DFT results

- MoNb$_{5}$Na$_{6}$OF$_{35}$ (P1, triclinic): G0W0@r²SCAN quasi-particle gap from single-shot GW 7.85 eV
- SnVO3(PO4) (P-1): G0W0@r²SCAN quasi-particle gap from single-shot GW 6.20 eV
- CdOHF (P-3m1, trigonal): G0W0@r²SCAN quasi-particle gap from single-shot GW 4.91 eV
- Ge3N4 (P31c): G0W0@r²SCAN quasi-particle gap from single-shot GW 4.15 eV
- BaZn$_{3}$O$_{4}$ (barium zinc oxide) (P3$_{1}$21, trigonal): G0W0@r²SCAN quasi-particle gap from single-shot GW 3.49 eV
- InGeAsO6 (P42nm): G0W0@r²SCAN quasi-particle gap from single-shot GW 2.93 eV
- MgBeS$_{2}$ (magnesium beryllium sulfide) (I-42d, tetragonal): G0W0@r²SCAN quasi-particle gap from single-shot GW 5.09 eV
- GaAsO$_{4}$ (P2$_{1}$/c, monoclinic): G0W0@r²SCAN quasi-particle gap from single-shot GW 3.81 eV
- Ra$_{2}$Ba$_{2}$O$_{7}$ (Cmmm, orthorhombic): G0W0@r²SCAN quasi-particle gap from single-shot GW 4.30 eV
- Cs6ZnSb2Te (R-3m): G0W0@r²SCAN quasi-particle gap from single-shot GW 2.14 eV
- Mg$_{3}$Hg$_{2}$Se$_{5}$ (magnesium mercury selenide) (I-4m2, tetragonal): G0W0@r²SCAN quasi-particle gap from single-shot GW 1.72 eV
- RbTaNb2O8 (P1): G0W0@r²SCAN quasi-particle gap from single-shot GW 4.01 eV